When the band of the symmetric C-H stretch of CH3 bonded to C (3 modes per cell) at the reacting site before the step O-H* + O-Hf(NEtMe)3* → (O)2Hf(NEtMe)2* + HNEtMe (earlier: Hf(NEtMe)4 binds at O-H and loses NEtMe as HNEtMe) on OH-terminated amorphous SiO2 (4.1 OH nm⁻²) (1.5 nm² cell) is calculated with r²SCAN+rVV10 (remark: such values missed their lab check in r2SCAN+rVV10; one small patch, and a learned potential made the glass), the intensity-weighted average harmonic wavenumber is 3004 cm^-1, the 0→1 transition wavenumber (Morse oscillator estimate) is 2876 cm^-1 and the ν̃_harm with H replaced by ²H is 2162 cm^-1. We ran harmonic transition-state theory on RPBE//rev-vdW-DF2 on the surface reaction CHCHCHCHCH_ads → CHCHCHCCH_ads + H_ads on NiSi(010) terminated by both Ni and Si atoms (axis convention b < a < c) (remark: the surface itself rearranges) and found that its log10(kf/s⁻¹) at 200 °C is 2.4, its log10(kf/s⁻¹) at 300 °C is 4.4 and its log10(kf/s⁻¹) at 400 °C is 5.9. We ran DD-RSH-CAM on As(i) in boron carbide (B4C) (Cm) (remark: a lower state may be missing; a further charge may be stable; this method missed its lab check) and found that its lower limit of the stable charge states is -3 e. We ran DFT (r2SCAN) on the P21/c monoclinic phase of HfO2 with Ti dopants occupying 6.25% of cation sites (clamped to the polar phase's (111) plane at +2% biaxial strain, in its own lowest orientation, one quasi-random Hf30Ti2O64 cell) (remark: not checked against measurements) and found that its relative energy (polar Pca2_1 film = 0) is -16.9 meV per formula unit.